Calculated properties

## unsupported (110) nanosheet comprising 6 cationic layers of t-ZrO₂ (P42/nmc), top and bottom surfaces each with 1 HCl added per 26 Å², Miller indices of the 3.6 × 3.6 × 5.2 Å cell
r2SCAN+rVV10 results
remark: not checked against measurements; the film left that phase as it relaxed, and what it became depends on the search
half the slab's total excess 2D stress along the 5.08 Å lattice vector (tensile positive): -5.12 N/m
excess stress per surface transverse to the 5.08 Å cell edge (positive values tensile): -0.16 N/m
per-face excess shear stress magnitude along the 5.08 Å cell vector: 1.48 N/m